Simulation summary

r2SCAN predicts that NOF3 (Pa-3) has a ρ_calc of 2.08 g/cc, a ΔE vs. competing phases of -134 meV per atom and a crystal binding energy relative to isolated atoms of 2.58 eV atom⁻¹.
r2SCAN predicts that Sr3W2O9 (C2/c) has a ρ_calc of 7.10 g/cc, a ΔE vs. competing phases of 20 meV per atom and a crystal binding energy relative to isolated atoms of 6.27 eV atom⁻¹.
r2SCAN predicts that Ni2HfTe2 (Pnma) has a ρ_calc of 8.49 g/cc, a ΔE vs. competing phases of 68 meV per atom, a crystal binding energy relative to isolated atoms of 4.63 eV atom⁻¹ and a total DOS at the Fermi energy of 0.52 per eV per atom.
r2SCAN gives Ba6Pb10Zr5O16Se4S6 (I4/mmm) a ρ_calc of 7.06 g/cc, a ΔE vs. competing phases of 26 meV per atom and a crystal binding energy relative to isolated atoms of 5.33 eV atom⁻¹.
r2SCAN+rVV10 gives MgCd3Te4 (P-43m) a ρ_calc of 5.27 g/cc, a ΔE vs. competing phases of 2 meV per atom and a crystal binding energy relative to isolated atoms of 2.61 eV atom⁻¹.
When MoN (phase not stated) is measured, the density is 9180 kg/m³. r2SCAN gives δ-molybdenum mononitride (P63mc) a ρ_calc of 9.09 g/cc, a crystal binding energy relative to isolated atoms of 5.72 eV atom⁻¹ and a total DOS at the Fermi energy of 0.34 per eV per atom.
r2SCAN predicts that CaMg6Zn3 (P63mc) has a ρ_calc of 2.87 g/cc, a ΔE vs. competing phases of 117 meV per atom, a crystal binding energy relative to isolated atoms of 1.69 eV atom⁻¹ and a total DOS at the Fermi energy of 0.45 per eV per atom.
r2SCAN predicts that Rb3AgAu3 (Cmcm) has a ρ_calc of 7.15 g/cc, a ΔE vs. competing phases of 31 meV per atom, a crystal binding energy relative to isolated atoms of 2.44 eV atom⁻¹ and a total DOS at the Fermi energy of 0.24 per eV per atom.
r2SCAN gives Al2GeTe (P-4m2) a ρ_calc of 3.95 g/cc, a ΔE vs. competing phases of 7 meV per atom and a crystal binding energy relative to isolated atoms of 3.60 eV atom⁻¹.
Measurements on SiO2 (P3121) find a density of 2651 kg/m³ (quartz, single crystal, trigonal 32) and a cohesive energy of 1857 kJ/mol, or 6.416 eV per atom (α-quartz, 298 K, atomisation enthalpy at 25 °C). r2SCAN gives α-quartz silica (P3121) a ρ_calc of 2.63 g/cc, a ΔE vs. competing phases of -390 meV per atom and a crystal binding energy relative to isolated atoms of 6.47 eV atom⁻¹.
r2SCAN+rVV10 predicts that BaPbSe2 (I41/amd) has a ρ_calc of 6.40 g/cc, a ΔE vs. competing phases of 22 meV per atom and a crystal binding energy relative to isolated atoms of 4.19 eV atom⁻¹.
As measured, V2O5 (Pmmn) has a density of 3.35 g/cm³ (orthorhombic, theoretical density) and a cohesive energy of 5.68 eV per atom (atomization enthalpy at 298 K, from measured heats, thermochemical cycle). r2SCAN+rVV10 gives orthorhombic vanadium(V) oxide (Pmmn) a ρ_calc of 3.50 g/cc, a ΔE vs. competing phases of 13 meV per atom and a crystal binding energy relative to isolated atoms of 5.94 eV atom⁻¹.
r2SCAN+U gives LaCuO3 (C2/m) a ρ_calc of 5.86 g/cc, a ΔE vs. competing phases of 155 meV per atom and a total DOS at the Fermi energy of 0.41 per eV per atom.
r2SCAN predicts that zinc titanium nitride (ZnTiN2) (P3m1) has a ρ_calc of 5.54 g/cc and a crystal binding energy relative to isolated atoms of 4.95 eV atom⁻¹.
r2SCAN+rVV10 gives DyScSb2 (R-3m) a ρ_calc of 6.88 g/cc, a ΔE vs. competing phases of 8 meV per atom and a total DOS at the Fermi energy of 0.13 per eV per atom.
r2SCAN gives Ta2VRe2 (I4/mmm) a ρ_calc of 16.74 g/cc, a ΔE vs. competing phases of 67 meV per atom, a crystal binding energy relative to isolated atoms of 7.43 eV atom⁻¹ and a total DOS at the Fermi energy of 0.28 per eV per atom.
r2SCAN gives MgIn2Se3 (P3m1) a ρ_calc of 4.62 g/cc and a crystal binding energy relative to isolated atoms of 3.20 eV atom⁻¹.
r2SCAN+rVV10 predicts that PdSbAs (P213) has a ρ_calc of 8.23 g/cc, a crystal binding energy relative to isolated atoms of 3.78 eV atom⁻¹ and a total DOS at the Fermi energy of 0.24 per eV per atom.
r2SCAN gives InTh4S3 (Pm-3m) a ρ_calc of 9.09 g/cc, a ΔE vs. competing phases of 156 meV per atom, a crystal binding energy relative to isolated atoms of 5.86 eV atom⁻¹ and a total DOS at the Fermi energy of 0.74 per eV per atom.
When Nb3Sb (Pm-3n) is measured, the density is 9.126 g/cm³ (β-W). r2SCAN gives A15 Nb3Sb a ρ_calc of 9.03 g/cc, a ΔE vs. competing phases of -140 meV per atom, a crystal binding energy relative to isolated atoms of 5.82 eV atom⁻¹ and a total DOS at the Fermi energy of 0.33 per eV per atom.
r2SCAN gives HfVN3 (C2/c) a ρ_calc of 7.67 g/cc and a crystal binding energy relative to isolated atoms of 6.40 eV atom⁻¹.
r2SCAN+rVV10 predicts that AgBi8Cu7O8Se2S6 (C2) has a ρ_calc of 8.56 g/cc, a ΔE vs. competing phases of 13 meV per atom and a crystal binding energy relative to isolated atoms of 3.88 eV atom⁻¹.
r2SCAN predicts that Bi3Nb3TeO14 (R3) has a ρ_calc of 6.66 g/cc, a ΔE vs. competing phases of 120 meV per atom and a crystal binding energy relative to isolated atoms of 5.25 eV atom⁻¹.
r2SCAN gives aluminum orthoborate (AlBO3) (P6322) a ρ_calc of 3.54 g/cc, a ΔE vs. competing phases of 104 meV per atom and a crystal binding energy relative to isolated atoms of 6.50 eV atom⁻¹.